Calculated properties

| formula | case | method | remark | initial-state Si 2p binding energy shift due to the defect, for a single atom 1.5 Å from the defect centre [eV] | initial-state Si 2p binding energy shift due to the defect, for a single atom 1.6 Å from the defect centre [eV] | initial-state N 1s binding energy shift due to the defect, for a single atom 2.3 Å from the defect centre [eV] | defect-induced N 1s BE shift without final-state effects (one atom 2.4 Å from the defect center, lower signed value of the 2 site types there) [eV] | defect-induced initial-state N 1s binding-energy shift for one atom 2.4 Å from the defect center (higher-valued of 2 site types at that distance) [eV] | initial-state N 1s binding energy shift due to the defect, for a single atom 2.8 Å from the defect centre [eV] |
|---|---|---|---|---|---|---|---|---|---|
| Si3N4/Si(001) | N vacancy (charge +1; 3.2 Å into the amorphous Si3N4 from the interface; nearest its centre are Si at 1.5 Å, Si at 1.6 Å and N at 2.3 Å) in a stack | PBEsol on HSE06 geometries | atoms' shifts narrowly missed their lab check; one small model of the interface | 0.40 | 0.56 | 0.80 | 0.53 | 0.66 | 0.58 |